First-principles data

When the Ca2Zn7(10-14) surface (R-3m, no. 166) is calculated with r²SCAN, the surface energy per unit area is 1.0 J m-2.

When the (100) surface of Tm2Ir2Cu (Immm) is calculated with r²SCAN, the surface energy per unit area is 1.8 J m-2.

When the ZnTi3N2(10-12) surface (P6_3/mmc, no. 194) is calculated with r²SCAN, the surface energy per unit area is 2.0 J m-2.

When the InB3O6(21-30) surface (P6_3mc, no. 186) is calculated with r²SCAN, the surface energy per unit area is 0.5 J m-2.

We ran r²SCAN on the Y2Al3Si(02-21) surface (R-3m, no. 166) and found that its surface energy per unit area is 1.3 J m-2.

We ran r²SCAN on the (1-10) surface of Y6Bi17NiO36 (P1) (remark: perhaps lowered by a distortion) and found that its surface energy per unit area is 0.4 J m-2.

We ran r²SCAN on the Ca3Pd7B2(10-11) surface (R-3m, no. 166) and found that its surface energy per unit area is 1.4 J m-2.

We ran r²SCAN on the Hf10Ga3Sb3(10-12) surface (P-62m, no. 189) and found that its surface energy per unit area is 1.7 J m-2.

We ran r2SCAN+rVV10 on the Sc3TlN(310) surface (Pm-3m, no. 221) and found that its surface energy per unit area is 1.9 J m-2.

When the ordered In0.75Al0.25P(110) surface (P-43m, no. 215) is calculated with r2SCAN+rVV10, the surface energy per unit area is 0.9 J m-2.

We ran r²SCAN on the (110) surface of YNi2Si (Pnma) (no spin) and found that its surface energy per unit area is 1.6 J m-2.

When the MoRu3(10-12) surface (P-6m2, no. 187) is calculated with r²SCAN, the surface energy per unit area is 3.0 J m-2.

When the post-perovskite calcium iridate(011) surface is calculated with r²SCAN, the surface energy per unit area is 1.3 J m-2.

We ran PBEsol on the (310) surface of Ta8W (I4/mmm) and found that its surface energy per unit area is 2.9 J m-2.

We ran r²SCAN on the Th3Si2(110) surface (P4/mbm, no. 127) and found that its surface energy per unit area is 1.5 J m-2.

We ran r2SCAN+rVV10 on the (151) surface of PrGeBi (Cmcm) and found that its surface energy per unit area is 0.9 J m-2.

When the (001) surface of PbSnS2 (Pmc21) is calculated with r2SCAN+rVV10, the surface energy per unit area is 0.3 J m-2.

We ran r2SCAN+rVV10 on the TlAuBr3(131) surface (Cmc2_1, no. 36) and found that its surface energy per unit area is 0.2 J m-2.

We ran r2SCAN+rVV10 on the Al4SnBi2Te(110) surface (I-42m, no. 121) and found that its surface energy per unit area is 0.6 J m-2.

We ran r²SCAN on the La3Ga5SnO14(10-10) surface (P321, no. 150) and found that its surface energy per unit area is 1.3 J m-2.

We ran r²SCAN on the ZrTaN(01-12) surface (P3m1, no. 156) and found that its surface energy per unit area is 2.5 J m-2.

We ran r2SCAN+U+rVV10 on the CuMn2O6(2-1-12) surface (P-31m, no. 162) and found that its surface energy per unit area is 1.1 J m-2.

When the PbCu2O2(110) surface (C2/c, no. 15) is calculated with r²SCAN, the surface energy per unit area is 0.5 J m-2.

We ran r²SCAN on the TiSn2O6(100) surface (P4_2/mnm, no. 136) and found that its surface energy per unit area is 1.2 J m-2.

We ran r²SCAN on the (100) surface of La5Sn4 (Pnma) and found that its surface energy per unit area is 0.9 J m-2.

We ran r2SCAN+rVV10 on the (111) surface of Er2MgSe4 (Fd-3m) and found that its surface energy per unit area is 0.8 J m-2.

We ran r²SCAN on the BaYFe2O5(011) surface (Pmma, no. 51) and found that its surface energy per unit area is 0.9 J m-2.

We ran r2SCAN+rVV10 on the LiGe3AsTe5(11-20) surface (R3m, no. 160) and found that its surface energy per unit area is 0.5 J m-2.

We ran r2SCAN+rVV10 on the (101) surface of BaPtBi (Pnma) and found that its surface energy per unit area is 0.6 J m-2.

We ran r²SCAN on the HfTeO5(001) surface (C2/c, no. 15) and found that its surface energy per unit area is 1.2 J m-2.

We ran r²SCAN on the defect chalcopyrite manganese gallium sulfide(110) surface (remark: may be polar) and found that its surface energy per unit area is 0.7 J m-2.

When the (100) surface of Li6Ba2Mg (C2/m) is calculated with r2SCAN+rVV10, the surface energy per unit area is 0.5 J m-2.